vdW-DF3-opt1 predicts that Ti<sub>2</sub>N<sub>2</sub>O [I4/mmm] (remark: doubtful) has a hole mass (harmonic mean over directions) of 0.514 m_e.
LDA predicts that Lu2Mg [P63/mmc] has a density of states within about 0.2 eV of the Fermi level of 1.235 states/eV per atom.
HSE06 gives intermetallic MnPd<sub>8</sub> [I4/mmm] a theoretical band gap of 0.0 eV.
OFR2 predicts that TiMoGeC<sub>3</sub> [P3m1] (-0.8% equibiaxial strain in (0001)) has a density of states within about 0.4 eV of the Fermi level of 0.185 states/eV per atom.
PBEsol predicts that ZrTa2Mo6 [P-31m] has a density of states within about 0.2 eV of the Fermi level of 0.600 states/eV per atom, a shear modulus (Hill average) of 86.42 GPa, a Young's modulus (Hill average) of 230.7 GPa, an elastic constant C11 of 352.4 GPa, an elastic constant C12 of 164.7 GPa and an elastic constant C13 of 194.3 GPa.
r2SCAN+D3(BJ)-ATM+SOC gives SrTlAlTeSe<sub>3</sub> [Aem2] (remark: doubtful: it includes the strain energy of another functional's geometry) a formation energy of -1.1 eV/atom.
HSE12s gives intermetallic Sc<sub>3</sub>In [P6<sub>3</sub>/mmc] (lattice parameters set to Ti<sub>3</sub>In values) (remark: without LO-TO splitting) a highest zone-center phonon frequency of 345 cm-1.
PBEsol gives intermetallic La<sub>3</sub>AuCu<sub>2</sub> [P4/mmm] a lowest optical phonon at the zone centre (negative if imaginary) of 39.39 cm⁻¹.
LDA gives Zn<sub>2</sub>MnI<sub>6</sub> (zinc manganese iodide) [P-31m] a mean electron effective mass of 0.83 m_e.
PET-OMat-S (machine-learned potential) predicts that Pb<sub>3</sub>Ge<sub>5</sub> (lead germanide) [Amm2] (+1.5% equibiaxial strain in (010)) (remark: doubtful: it relaxed to a cell whose proportions differ from the given one's by over 8%) has a volume of 31 Å³/atom.
TPSS gives Si7C5 [P31m] a mean electron effective mass of 0.34 m_e.
r2SCAN gives MgCr<sub>2</sub>O<sub>5</sub> (magnesium chromium oxide) [Cmcm] (remark: doubtful: two programs disagree under PBEsol) a largest spin moment on one atom of 1.687 μB.
PET-OMAD-S (machine-learned potential) gives Ga<sub>6</sub>N<sub>4</sub>PAs [P3m1] a volume of 14 Å³/atom.
LDA predicts that intermetallic TiRuAl<sub>2</sub> [I-4m2] has a volume of 14 Å³/atom.
r2SCAN predicts that intermetallic IrNiCu<sub>2</sub> [Pmm2] has a formation energy of 0.1 eV/atom.
PBEsol predicts that intermetallic Zr<sub>3</sub>Co<sub>6</sub>Al<sub>2</sub>In [Immm] has a net magnetic moment of 0.2 μB/atom.